Measurements on Si3N4 (β, P63/m) find a bulk modulus of 236 GPa. PET-OMat-S+D3(BJ) (machine-learned potential) predicts that willemite-II Si3N4 has a bulk modulus of 260 GPa.